DFT results

* ScRhCu₂ (space group #123), Mn incorporated on the Rh sublattice, 1 in every 8 substituted: GGA-PBEsol substitution energy 2.21 eV
* Pb₄Se₃Te (space group #12), neutral Se-on-Pb antisite (site 5 of 5), simulation box of 32 atoms: HSE06 average outward displacement of the defect's nearest neighbors -0.130 angstrom, maximum change in position of a host atom 0.364 angstrom
* Ga₄Al₂P₃Sb₃ (space group #8): rVV10 (remark: doubtful: it includes the strain energy of another functional's geometry) formation energy -0.23 eV atom⁻¹
* Nb₂CoNi₃(101̄0) slab (space group #194), film 12.3 angstroms in thickness: HISS magnetic moment 0.78 μB/atom
* Ga₁₄Se₇Bi₂Te₁₂ (space group #1), middle one of the dopant pairs: WC (remark: doubtful: it includes the strain energy of another functional's geometry) E_int of the pair (< 0 for attraction) -0.006 eV
* Pt₂Pd₈Bi(100) slab (space group #12), film 20.7 angstroms in thickness: r²SCAN density of states within about 0.2 eV of the Fermi energy 1.161 states/eV per atom
* MgScIr4Ga2 (space group P4/mmm): GGA-PBEsol density of states within about 0.4 eV of the Fermi energy 0.213 states/eV per atom
* MgCuZn₂Se₄(100) slab (space group #121), film 11.2 angstroms in thickness: r²SCAN CBM depth below vacuum 3.84 eV
* Sc₄FeTe(001) slab (space group #15), film 5.1 angstroms in thickness: PBEsol+DMFT largest long-lived d-shell local moment in the paramagnetic state 0.132 Bohr magnetons, largest equal-time local magnetic moment of any d shell 1.712 Bohr magnetons, quasiparticle mass enhancement 1.036
* TaAl6 (space group I4/mmm), (001) surface, 14.3 Å film: r²SCAN+SOC density of states within about 0.2 eV of the Fermi energy 0.553 states/eV per atom
* CaAg₂Ge₂ (space group #139): AM05 density of states within about 0.4 eV of the Fermi energy 0.319 states/eV per atom
* dicobalt germanide (Co₂Ge) (space group #129), (001) facet, film 11.7 angstroms in thickness: HSE06 density of states within about 0.2 eV of the Fermi energy 0.282 states/eV per atom, electron spin polarization in an energy window around E_F -7.37 %, largest atomic spin magnetic moment 2.126 Bohr magnetons